1. Ge2SiN4 [P21/m], +1% biaxial strain in the (001) plane: MACE-MPA-0 (machine-learned potential) strain energy 2.522 meV atom⁻¹, average in-plane stress (tensile positive) 3.335 GPa
2. monoclinic zinc tungsten oxide, +1.5% shear strain between [100] and [010]: PBEsol strain energy 0.250 meV atom⁻¹, shearing stress 0.483 GPa
3. AgSeVO5 [Pbcm], +1.5% biaxial strain in the (100) plane, other dimensions held: MACE-MPA-0 (machine-learned potential) strain energy 2.990 meV atom⁻¹, average in-plane stress (tensile positive) 2.149 GPa
4. B2 MgSc, +1.6% uniaxial strain along [110]: PET-MAD-S 1.6 (machine-learned potential) strain energy 1.501 meV atom⁻¹, uniaxial tensile stress (negative in compression) 1.290 GPa
5. BaAlBO3F2 [P-62c], +0.75% uniaxial strain along [0001]: PBEsol strain energy -0.101 meV atom⁻¹, uniaxial tensile stress (negative in compression) 0.621 GPa
6. C (carbon), freestanding sheet, +1% uniaxial strain in its plane, at right angles to a shortest lattice vector: rSCAN (remark: doubtful: the k-mesh, or the interpolation on it, may be too coarse) strain energy 1.677 meV atom⁻¹, in-plane uniaxial stress (+ tensile, − compressive) 3.086 N/m
7. realgar (AsS) [P21/c], +5.4% shear strain between [010] and [001]: PET-OMAD-S+D3(BJ) (machine-learned potential) strain energy 4.831 meV atom⁻¹, shearing stress 1.350 GPa
8. HfZrTi2O8 [C222], +3% uniaxial strain along [010], other dimensions held: PBE strain energy 7.005 meV atom⁻¹, uniaxial tensile stress (negative in compression) 6.013 GPa